Compound & Space group & Method & Highest phonon frequency [cm-1] & Mean phonon frequency [cm-1] & Debye temperature of the mean phonon frequency [K] & Widest phonon gap [cm-1] & Zero point energy [meV/atom] & Isochoric specific heat at 298 K [J/(g K)] \\
\hline
In$_{2}$BiTe$_{4}$ & P4/nnc & r2SCAN+rVV10 & 197 & 97 & 187 & 0 & 18.1 & 0.180 \\